Calculated properties

rhombohedral MgZn3S2Se2 [R3m, No. 160], +1% uniaxial strain along [0001] / DFT-LDA / volume per atom: 21.0 Å^3/atom
hexagonal ZrN [P63/mmc, No. 194] / r2SCAN-L / density of states N(E) averaged over approximately EF ± 0.2 eV: 0.286 states/eV per atom / avg. Fermi velocity vF: 4.624 10⁵ m/s
orthorhombic NaBO2 [Cmc21, No. 36], +1.5% uniaxial strain along [010] / HSE06 hybrid DFT / theoretical lowest direct band-gap energy E_dir: 5.962 eV / strain-induced change in total energy: 0.562 meV/atom / uniaxial stress (+ tensile, − compressive): 0.950 GPa
rhombohedral In5Ga2P5As2 [R3m, No. 160] / DFT (PBEsol) / volume per atom: 24.6 Å^3/atom
Ta4Cr [I4/m] / r2SCAN meta-GGA / density of states N(E) averaged over approximately EF ± 0.2 eV: 1.024 states/eV per atom
rhombohedral LaPdCu2 [R3m, No. 160] / HSE06 hybrid DFT / theoretical bandgap energy: 0.00 eV
monoclinic Ba2BiTaO6 [C2/m, No. 12], -1% uniaxial strain along [001] / DFT (PBEsol) / volume per atom: 15.5 Å^3/atom
orthorhombic AlAg [Pmmn, No. 59] / r2SCAN meta-GGA / resistivity ρ at 300 K: 6.4 μΩ·cm
hexagonal CuScSn [P63mc, No. 186] / DFT-LDA / volume per atom: 17.9 Å^3/atom
tetragonal BaFCl [P4/nmm, No. 129] / HSE06 hybrid DFT / theoretical lowest direct band-gap energy E_dir: 6.838 eV
tetragonal AgGaSnO4 [I-4, No. 82] / r2SCAN meta-GGA (remark: doubtful) / relative permittivity εr (electronic contribution, averaged over directions): 3.796 / directionally averaged long-wavelength refractive index: 1.948
monoclinic NaPS2 [Cc, No. 9] / r2SCAN+D3(BJ) / directionally averaged hole effective mass (harmonic mean): 1.129 m_e